First-principles data

Calculations on La replacing Sr in Ca7 Sr1 [#225] (1 out of 4) with WC (remark: doubtful: it includes the strain energy of another functional's geometry) yield a substitution energy of 0.35 eV.
With r2SCAN+D3(BJ), we obtain for NbVI6 [P-31m] a largest spin moment on one atom of 2.571 μB.
With HSE12s, we obtain for the (110) surface of RhNi4 [I4/mmm] (3.6 Å film) (remark: doubtful: the run may have ended in a false, metastable or unconverged electronic or spin state) a work function of 4.29 eV.
Calculations on a neutral missing As atom (site 1 of 3) in Al5 As3 In2 P4 [#160] (supercell of 42 atoms) with r2SCAN meta-GGA yield a largest spin moment on one atom of 0.136 μB.
With r2SCAN+SOC, we obtain for Ag substituting for Au (site 4 of 5) in MgAu14Cu [P4/mmm] (1 in 28) (remark: doubtful: it includes the strain energy of another functional's geometry) a substitution energy of 0.08 eV.
Calculations on Al substituting for Si (site 2 of 2) in Ti5Si4 [P41212] (1 in 16) with N12 (remark: doubtful: it includes the strain energy of another functional's geometry) yield a substitution energy of 1.73 eV.
With r2SCAN meta-GGA, we obtain for Nb18AlB35 [R3m] a density of states within about 0.4 eV of the Fermi level of 0.331 states/eV per atom.
Calculations on Se2 Sn1 Te2 Ti1 [#10] with r2SCAN+D3(BJ) yield a density of states within about 0.2 eV of the Fermi level of 0.322 states/eV per atom.
With r2SCAN+SOC, we obtain for Mo replacing Nb in Al9 Nb1 Ti1 W1 [#8] (1 out of 5) a density of states within about 0.4 eV of the Fermi level of 0.238 states/eV per atom.
With DFT-LDA, we obtain for a slab cut parallel to the (100) plane of Ca1 Cu1 P2 (thickness t ≈ 10 Å (ordered-cell indices)) a calculated band gap of 0.00 eV.
Calculations on Al1 Pd2 Y3 [#123] with DFT (PBEsol) (remark: without LO-TO splitting) yield a highest zone-center phonon of 245 cm⁻¹.
With DFT (PBEsol), we obtain for a neutral N interstitial in MnIr2Co [P4/mmm] (32-atom cell) a density of states within about 0.4 eV of the Fermi level of 1.073 states/eV per atom, a spin polarisation near the Fermi level of 35.18 %, a net spin moment of the cell of 16.56 μB and a largest spin moment on one atom of 2.427 μB.
With PBEsol+SOC, we obtain for Li replacing Ni in wolframite-type NiMoO4 (doped with 25% lithium) (remark: not the ground state) a net spin moment of the cell of 5.005 μB, a largest spin moment on one atom of 1.234 μB and a largest orbital moment on one atom, in size of 0.116 μB.
Calculations on Co4 Ni1 Pt4 [#139] with DFT (PBEsol) yield a transverse speed of sound in a polycrystal of 2.592 km/s and an elastic Debye temperature of 370.4 K.
With r2SCAN+D3(BJ)-ATM+SOC, we obtain for Cd3 S2 Te1 [#44] a calculated smallest direct gap of 0.895 eV.
Calculations on RuCoNi2 [P-6m2] with DFT (PBEsol) yield a density of states within about 0.4 eV of the Fermi level of 1.343 states/eV per atom, a spin polarisation near the Fermi level of -30.48 %, a shear modulus (Hill average) of 105.1 GPa, a Young's modulus (Hill average) of 277.1 GPa, an elastic constant C11 of 412.6 GPa and an elastic constant C12 of 206.5 GPa.
Calculations on the Br3 Cd1 In1(010) surface [#62] (t_film = 8.1 Å) with DFT-LDA yield an electron affinity of 3.41 eV.
With HISS, we obtain for a neutral missing Ir atom (12-fold site) in Hf1 Ir3 Y2 [#123] (supercell of 24 atoms) a density of states within about 0.4 eV of the Fermi level of 0.347 states/eV per atom.
Calculations on Mn replacing Ti in Ge1 Nb1 Ti1 [#129] (1 out of 8) with r2SCAN meta-GGA yield a lattice constant a of 3.641 Å, a lattice constant c of 7.282 Å, a mean distance from the doped site to its 8 nearest neighbours of 2.556 Å and a change in volume per atom of -1.533 %.
Calculations on neutral H at an interstitial site in O6 Ta3 Ti1 [#148] (40-atom cell, μ_i = μ_i(pure element)) with r2SCAN+D3(BJ) yield a formation energy of -0.14 eV.
With DFT-LDA, we obtain for W2Te3S [Cm] (remark: doubtful: it includes the strain energy of another functional's geometry) an energy of mixing from WS2 and WTe2 in the P63/mmc structure of 28.48 meV/atom.
With r2SCAN meta-GGA, we obtain for the As1 Hf1 Rh1(10-10) surface [#189] (t_film = 5.7 Å) a work function of 3.83 eV.
With r2SCAN meta-GGA, we obtain for a slab cut parallel to the (10-10) plane of Be3 N2 (roughly 7 Å in thickness, outermost Be sites occupied by Mn) a largest spin moment on one atom of 3.877 μB.
With r2SCAN meta-GGA, we obtain for the Al4 Cu2 Ti3(001) surface [#12] (t_film = 13.5 Å) a surface energy of 1.77 J/m².